Simulation summary

(101) surface of α-cristobalite SiO2 bearing 2.4 trimethylsiloxy and 2.4 OH groups per square nanometer, surface O atom (bonded to H and Si, and to Sn of the adsorbate; 3.3 Å below the adsorbate-free surface's top heavy atom) beside intact adsorbed SnCl4, areal coverage of 0.61 per square nanometer / r2SCAN+rVV10 (remark: one of several forms of this termination) / bond length O-H 0.97 Å / bond length O-Si 1.67 Å / bond length O-Sn (to the adsorbate) 2.40 Å
ZrO2(-111) (monoclinic, hydroxylated, 2.3 terminal OH + 2.3 bridging OH + 2.3 H2O per nm²), surface O atom (bonded to H and Zr, and to In of the adsorbate; accepting an H bond from O; 0.3 Å below the adsorbate-free surface's top heavy atom) beside the adsorbed product of the step O-H* + InMe3 → O-InMe2* + CH4, areal coverage of 0.75 per square nanometer / r2SCAN+rVV10 (remark: the product may have lower forms) / bond length O-H 0.97 Å / bond length O-Zr 2.19 Å / bond length O-In (to the adsorbate) 2.21 Å / hydrogen-bond length from H to its acceptor (accepted from O) 2.01 Å
hydroxylated wurtzite ZnO(0001), with 5.6 bridging OH per nm², O atom (in C2H6InO; bonded to H and In, and to Zn of the surface) of the adsorbed product of the step O-InEt2* + H2O → O-InEt(OH)* + C2H6 (earlier: InEt3 binds at O-H and loses Et as C2H6), coverage 0.92 per nm² / r2SCAN+rVV10 (remark: the slab has an unscreened polarization field; the product may have lower forms) / bond length O-H 0.96 Å / bond length O-In 2.13 Å / bond length O-Zn (to the surface) 2.00 Å / height above the adsorbate-free surface's top heavy atom 0.6 Å
(0001)-oriented α-Al2O3 with its surface hydroxylated to 15.3 bridging OH per nm², surface O atom (bonded to H and 2 Al, and to Al of the adsorbate; 0.1 Å above the adsorbate-free surface's top heavy atom; one of 2 alike) beside the adsorbed product of the step O-H* + AlBr3 → O-AlBr2* + HBr, areal coverage of 0.73 per square nanometer / r2SCAN+rVV10 (remark: the product may have lower forms) / bond length O-H 0.98 Å / shortest bond length O-Al 1.89 Å / longest bond length O-Al 2.21 Å / bond length O-Al (to the adsorbate) 1.90 Å
(111) facet of In2O3 in the bixbyite structure, hydroxylated to 3.4 bridging OH per nm², surface O atom (bonded to H and In, and to In of the adsorbate; 0.8 Å above the adsorbate-free surface's top heavy atom) beside the adsorbed product of the step O-InMe2* + H2O → O-InMe(OH)* + CH4 (earlier: InMe3 binds at O-H and loses Me as CH4), areal coverage of 0.56 per square nanometer / r2SCAN+rVV10 (remark: the product may have lower forms) / bond length O-H 0.97 Å / bond length O-In 2.20 Å / bond length O-In (to the adsorbate) 2.15 Å